With r²SCAN+rVV10, we obtain for H2O adsorbed on fluorinated monoclinic ZrO2(-111), with 18.0 F per nm² (coverage 0.75 per nm², intact) (remark: the surface is metastable, as it has a lower form; a bond of the surface opens) a deformation energy of the surface of 0.46 eV, a deformation energy of the adsorbate of 0.03 eV, an interaction energy of the deformed adsorbate and surface of -1.60 eV, a nonlocal dispersion term of the adsorption energy of -0.14 eV, a zero-point energy change on adsorption of 0.12 eV and a highest harmonic wavenumber of the adsorbate of 3792 cm-1.

Calculations on interstitial Sb in amorphous Ta₂N (relaxed from the largest voids, site-averaged) with r²SCAN (remark: a learned potential made the glass) yield a Bader charge of Sb (at rest) of -0.99 e, a Bader volume of Sb (at rest) of 23.8 Å³, a magnetic moment of Sb (at rest) of 0.0 μB and a distance from Sb to its nearest atom (at rest) of 2.66 Å.

With RPA@PBEsol//r²SCAN+rVV10, we obtain for the reaction HF(g) → HF(surface, split or whole) on restructured clean m-HfO₂(001) after adsorption of 11.4 HF molecules per nm² (A = 1.05 nm² per surface cell) (remark: not checked against measurements; a rebuilt layer, which a real surface needn't reach) a mean reaction energy (from zero up to this coverage) of -1.61 eV.

With r²SCAN ΔSCF on r²SCAN+rVV10 geometries, we obtain for a C atom (in CO2; bonded to 2 O, and to C of the surface) of reacted CO2 (turned into C2H3O2 (with CH3 from the slab, on Si)) on CH₃-functionalized a-SiO₂ with 4.1 Si-CH₃ sites per nm² (adsorbate coverage of 0.69 per nm²) (remark: not checked against measurements; one small patch, and a learned potential made the glass; other products may be lower) a core-level C 1s binding-energy shift (relative to C bonded to 2 O in gaseous CO2) of -3.61 eV, an initial-state part of the C 1s shift (relative to C bonded to 2 O in gaseous CO2) of -1.39 eV and a final-state (screening) part of the C 1s shift (relative to C bonded to 2 O in gaseous CO2) of -2.22 eV.

Calculations on randomly placed W vacancies in W2N (I41/amd) (12.0 per 100 lattice sites, or 18% of the W sites, atoms at rest, averaged over directions) with LDA + Kubo-Greenwood on PBEsol geometries (remark: not checked against measurements) yield a residual resistivity of 188 μΩ cm and a residual resistivity per defect concentration of 16 μΩ cm per % of sites.

Calculations on a Hg_Al center in alpha-aluminum(III) oxide (charge -1, atom: Al with 6 O at 1.91 to 1.92 Å, 3.0 Å from the defect) with r²SCAN ΔSCF (remark: such values missed their lab check, which had only other elements) yield a core-level Al 2p binding-energy shift (relative to the perfect crystal) of -0.72 eV, an initial-state part of the Al 2p shift (relative to the perfect crystal) of -0.71 eV and a final-state (screening) part of the Al 2p shift (relative to the perfect crystal) of -0.01 eV.

Calculations on a Zn atom (with a share of the trapped electrons; neighbours O at 1.87 and 1.95 Å; nearest metal Ga at 2.51 Å; 1.34 Å from the defect) at an O vacancy (charge 0; the missing O was bonded to 2 Ga and 1 Zn; nearest metals Zn at 1.3 Å, Ga at 1.6 Å, Ga at 1.7 Å, Ga at 3.5 Å and In at 3.8 Å) in a-InGaZnO₄ (low density, 4.75 g/cc) with r²SCAN ΔSCF (remark: not checked against measurements; a learned potential made the glass) yield a core-level Zn 2p binding-energy shift (relative to its element's mean in the defect-free film) of 0.50 eV.

With B3LYP-D4/C-PCM, we obtain for the transition state in the aqueous cleavage of the Sn-O bond of Sn(OH)3-OSn(OH)3 (a cluster model of SnO2) by water (2 further explicit waters, in pure water, hydrolysis; at this point: Sn-O breaks) a Sn-O distance (bond to the leaving group) of 3.422 Å and a magnitude of the imaginary frequency of 32 cm-1.

Calculations on Mn at the Σ5 (310)[001] symmetric tilt grain boundary in fcc Cu (one solute atom per 0.81 nm²) with RPBE (remark: the same calculation in r2SCAN missed its lab check) yield a segregation energy from a substitutional site in bulk Cu (negative if bound) (most stable site) of -0.37 eV.

Calculations on the initial uptake of tricarbonyl(1,3-cyclohexadiene)ruthenium after the inhibitor (dimethylamino)trimethylsilane (100 Pa; a full layer wherever it stays) on bare Ru(0001) vs. methylated a-SiO₂ as a SiOCH model (2.8 nm⁻² Si-CH₃, 1.4 nm⁻² OH) (precursor pressure at the surface 10 Pa) with transition-state theory on rev-vdW-DF2//r²SCAN+rVV10 (no better than guessing on published processes) (remark: this method missed its lab check on sticking probabilities; first steps on ideal surfaces, not a film's selectivity; one patch of a glass that a learned potential made; the limits are for a further step that takes 1 s or no time; the slab may have a lower form; this approach missed its lab check on selectivity; uptake on Ru(0001) is rough; uptake on SiOCH may be too low) yield a lower limit of log10 of the uptake rate on Ru(0001) over that on SiOCH (150 °C) of 16.1, a lower limit of log10 of the uptake rate on Ru(0001) over that on SiOCH (250 °C) of 12.9, a lower limit of log10 of the uptake rate on Ru(0001) over that on SiOCH (350 °C) of 10.7, a upper limit of log10 of the uptake rate on Ru(0001) over that on SiOCH (150 °C) of 43.5, a upper limit of log10 of the uptake rate on Ru(0001) over that on SiOCH (250 °C) of 35.3 and a upper limit of log10 of the uptake rate on Ru(0001) over that on SiOCH (350 °C) of 29.7.

With r²SCAN, we obtain for an O atom (neighbours Zn at 2.07 Å (which has 4 O), In at 2.10 Å (5 O), Zn at 2.11 Å (5 O), In at 2.12 Å (4 O); 2.76 Å from the defect) at an O vacancy (charge +1; the missing O was bonded to 3 In and 1 Zn; nearest metals In at 2.3 Å, Zn at 2.5 Å, In at 2.5 Å, In at 2.6 Å and In at 3.0 Å) in amorphous phase of In-Ga-Zn-O with 1:3:6 cation stoichiometry (remark: a learned potential made the glass; it may ionize in a larger cell; this form is never the stable one in HSE06) a net s spin on the atom (in its PAW sphere) of 0.009 electrons and a net p spin on the atom (in its PAW sphere) of 0.061 electrons.

Calculations on a surface Rh atom (bonded to 9 Rh, and to N of the adsorbate; 0.1 Å above the adsorbate-free surface's top heavy atom; one of 3 alike) beside adsorbed atomic N on bare (111)-oriented rhodium surface (adsorbate coverage of 1.01 per nm²) with r²SCAN+rVV10 yield a shortest bond length Rh-Rh of 2.63 Å, a longest bond length Rh-Rh of 2.80 Å and a bond length Rh-N (to the adsorbate) of 1.88 Å.

With rev-vdW-DF2, we obtain for adsorbed CHC on Ru(0001) (remark: this method missed its lab check) a formation energy (against CH4(g) and H2(g)) of 1.84 eV.

With ωB97M-V//r²SCAN+rVV10, we obtain for aniline adsorbed on amorphous Ta2O5 with 4.7 OH per nm² (1.27 nm² cell) (remark: not checked against measurements; one patch of a glass that a learned potential made; the slab has a lower form) a molecular adsorption energy (negative if bound) of -1.59 eV.

Calculations on an isolated system of one neutral germanium atom and one neutral zirconium atom (lowest electronic state found, relative to the separated-atom limit) with scalar-relativistic Hartree-Fock (remark: not checked against measurements) yield an interaction energy (1.3 Å apart) of 45.35 eV, an interaction energy (1.4 Å apart) of 30.31 eV, an interaction energy (1.5 Å apart) of 20.36 eV, an interaction energy (1.6 Å apart) of 13.43 eV, an interaction energy (1.8 Å apart) of 5.400 eV and an interaction energy (2 Å apart) of 1.864 eV.

With transition-state theory on optB88-vdW//r²SCAN+rVV10, we obtain for the reaction MoO2Cl2 → MoOCl2* + O* at a full inhibitor layer of pyridine (bound by pyridine → C5H4N* + ½ H2; 4.7 per nm²) on W (110), bare (cell footprint 1.48 nm², gas pressure set to 10 Pa) (remark: not checked against measurements; from a constrained structure, not a true saddle; the adsorbed precursor is ionized, so this holds only at about one per cell; the inhibitors move aside, over an unknown barrier; the product can fall back, so it assumes a further step that takes 1 s; the rate leaves out the wait in a deeper state, so may be far too fast; the top may be a constrained point on the way into the layer; with estimated vibrations) a log10 of the net rate per site in s⁻¹, ignoring competing reactions (250 °C) of -4.4, a log10 of the net rate per site in s⁻¹, ignoring competing reactions (400 °C) of -6.6 and a log10 of the net rate per site in s⁻¹, ignoring competing reactions (550 °C) of -7.9.

With optB88-vdW//rev-vdW-DF2, we obtain for the MoCl₄/SiH(CH₃)₃ process for Mo, MoCl₄(g) + 4 SiH(CH₃)₃(g) → Mo(s) + 4 SiCl(CH₃)₃(g) + 2 H₂(g) (remark: this method missed its lab check, putting depositions too far uphill) an electronic reaction energy of -3.42 eV, a reaction free energy with each gas at 1 bar (200 °C) of -3.72 eV, a reaction free energy with each gas at 1 bar (300 °C) of -3.77 eV and a reaction free energy with each gas at 1 bar (400 °C) of -3.83 eV.

Calculations on interstitial F at the 30° Shockley partial in elemental silicon (Fd3̄m) (Burgers vector 1/6⟨112⟩, line along ⟨110⟩, glide plane (111), core structure: glide set, with its core atoms paired along the line, one defect per 15.4 Å of line) with r²SCAN (remark: this method missed its lab check) yield a binding energy to the dislocation (positive if they attract, Fermi level 0.14 eV above the valence band) of 0.77 eV and a binding energy to the dislocation (positive if they attract, Fermi level 0.73 eV above the valence band) of 1.36 eV.

With GGA-PBEsol, we obtain for Sn-doped SrTiO₃ perovskite (1 Sn replacing Ti per 8 f.u.) (stress-free, space group R3, pseudocubic axes a ≤ b ≤ c) (remark: the same calculation in PBEsol on the r2SCAN+rVV10 structure missed its lab check) an optical permittivity along a of 5.75, an optical permittivity along b of 5.75 and an optical permittivity along c of 5.75.

Calculations on a Ga atom (with a share of the trapped electrons; neighbours O at 1.84, 1.85 and 1.92 Å; nearest metal Ga at 2.51 Å; 1.55 Å from the defect) at an O vacancy (charge 0; the missing O was bonded to 1 In and 3 Ga; nearest metals Ga at 1.4 Å, Ga at 1.5 Å, Ga at 2.4 Å, In at 2.4 Å and Ga at 3.2 Å) in amorphous In-Ga-Zn oxide (In:Ga:Zn = 1:3:2) with r²SCAN (remark: not checked against measurements; a learned potential made the glass; with the core hole its sign may differ) yield an initial-state Ga 1s binding-energy shift (relative to its element's mean in the defect-free film) of 0.05 eV and an initial-state Ga 1s binding-energy shift (relative to the same atom without the defect) of 0.10 eV.

Calculations on Cu(hfac)(cod) adsorbed on Al-terminated θ-CuAl2(001) (cod: 1,5-cyclooctadiene, hfac: hexafluoroacetylacetonate) with rev-vdW-DF2 (remark: a bond is so stretched that an adsorbate may be little more than its pieces; some starts fell apart, so it may be short-lived) yield a longest C-F bond length within the adsorbate of 1.37 Å.

Calculations on the reaction [C5H7O2]* + Mo(MeCp)(CO)2(NO) → [C5H7O2]Mo(MeCp)(CO)(NO)* + CO (Mo(MeCp)(CO)2(NO) = dicarbonyl(methylcyclopentadienyl)(nitrosyl)molybdenum) at a full inhibitor layer of acetylacetone (enol) (bound by Hacac → C5H7O2* + ½ H2; 3.4 per nm²), less one molecule per cell, on pristine TiN(100) (cell footprint 1.78 nm², gas pressure set to 10 Pa) with transition-state theory on r²SCAN+rVV10 (remark: not checked against measurements; an unconfirmed saddle; with estimated vibrations) yield a log10 of the prefactor of the reaction from the adsorbed state in s⁻¹ (250 °C) of 10.7 and a log10 of the rate constant of the reaction from the adsorbed state in s⁻¹ (250 °C) of -8.0.

Calculations on the gas-phase dissociation TiF4(SMe2) → TiF4 + Me2S with B2GP-PLYP-D3(BJ)//ωB97X-D3(BJ) (remark: not checked against measurements) yield a bond dissociation energy at 0 K of 0.59 eV.

Calculations on an O atom (neighbours Zn at 1.86 Å (which has 3 O), Ga at 1.94 Å (6 O), In at 2.14 Å (5 O); 3.13 Å from the defect) at an O vacancy (charge +1; the missing O was bonded to 1 In, 1 Ga and 1 Zn; nearest metals Ga at 1.7 Å, Zn at 2.0 Å, In at 2.1 Å, In at 3.3 Å and Zn at 3.4 Å) in amorphous phase of In-Ga-Zn-O with 2:1:2 cation stoichiometry with LAK on r²SCAN geometries (remark: not checked against measurements; a learned potential made the glass; the structure isn't a minimum in HSE06; this form is never the stable one in HSE06) yield an isotropic ¹⁷O hyperfine coupling of -32.9 MHz, a principal ¹⁷O hyperfine value (smallest in size) of -21.7 MHz, a principal ¹⁷O hyperfine value (middle in size) of -21.8 MHz and a principal ¹⁷O hyperfine value (largest in size) of -55.1 MHz.

With RPBE, we obtain for W substituting for Mo at the (112)[1-10] symmetric tilt grain boundary in C11b MoSi2 (one solute atom per 0.82 nm²) (remark: not checked against measurements) a segregation energy from a substitutional site in bulk MoSi2 (negative if bound) (most stable site) of -0.03 eV.

Calculations on the gas-phase reaction SiH3N(C(CH3)(NCH(CH3)2))(CH(CH3)2) → HiPr-amd + SiH2 (HiPr-amd: N,N'-diisopropylacetamidine) with r²SCAN+rVV10//PBE0-D3(BJ) (remark: not checked against measurements) yield a reaction enthalpy at 298 K of 286.2 kJ/mol.

Calculations on gaseous Co(NH2) (name: amidocobalt) with PBE0-D3(BJ)//ωB97X-D3(BJ) (remark: not checked against measurements) yield a vertical ionization energy of 7.34 eV, an adiabatic ionization energy of 7.18 eV, a vertical electron affinity of 0.88 eV, an adiabatic electron affinity of 0.93 eV and an anion vertical detachment energy of 0.94 eV.

With ωB97M-V/C-PCM//B3LYP-D4, we obtain for the hydrolytic scission of the Si–N linkage of Si(OSiH₃)₂(NH₂)-NHSiH₃, a molecular model of silicon oxynitride, facilitated by H₃PO₄ in aqueous medium (microsolvated by 3 extra waters, 1 mol/L etchant, associative route) (remark: this method missed its lab check) a Gibbs energy of the product complex relative to the separated reactants (25 °C) of -12.2 kJ/mol.

Calculations on a Wᵢ center in gallium monoarsenide (electrically neutral, 1x10^20 defects/cc) with PBEsol (partly with r²SCAN force constants) + T-matrix and Boltzmann transport (remark: the same calculation in r2SCAN missed its lab check; from a small supercell, whose images affect the defect strongly; the force constants are rough) yield a mean phonon-defect scattering rate from the force-constant change alone (0.5 THz) of 0.088 ns⁻¹, a mean phonon-defect scattering rate from the force-constant change alone (1 THz) of 2.9 ns⁻¹, a mean phonon-defect scattering rate from the force-constant change alone (1.5 THz) of 210 ns⁻¹, a mean phonon-defect scattering rate from the force-constant change alone (2 THz) of 110 ns⁻¹, a mean phonon-defect scattering rate from the force-constant change alone (3 THz) of 89 ns⁻¹ and a mean phonon-defect scattering rate from the force-constant change alone (4 THz) of 140 ns⁻¹.

Calculations on the fragmentation pathway [RhOBr]⁺ → RhO + [Br]⁺ (gas phase) with ωB97M-V//ωB97X-D3(BJ) (remark: not checked against measurements; a ground state's spin is unsure) yield a dissociation energy at 0 K of 4.54 eV.

With LAK with a full core hole on r²SCAN geometries, we obtain for an O atom (neighbours Ga at 1.86 Å (which has 4 O), In at 2.05 Å (5 O), In at 2.10 Å (5 O)) in amorphous phase of In-Ga-Zn-O with 4:1:1 cation stoichiometry (undefected host, quenched structure no. 3, broadening width 1 eV, energies corrected to reproduce the experimental peak in ZnO) (remark: such values missed their lab check; a learned potential made the glass) a peak energy of the O K-edge absorption (5th of 5 peaks) of 546.7 eV.

With r²SCAN, we obtain for a Cr_Ga center in gallium mononitride a distance from the Cr atom to its nearest neighbour, N (charge 0) of 1.95 Å and a displacement of the Cr atom from the lattice site (charge 0) of 0.06 Å.